First-principles data

Task: estimate the vdW-DF3-opt1 result for N (space group Cmcm) (at 4.5 GPa).
Answer: mean electron mass 1.53 electron masses

Q: What does PBEsol give for Na2Zn2GeSn (space group P-6m2) (on the lattice of Sr2Zn2GeSn)?
A: The mean distance to the nearest neighbour is 2.821 Å and the mean distance from the Na site to its 12 nearest neighbours is 3.407 Å.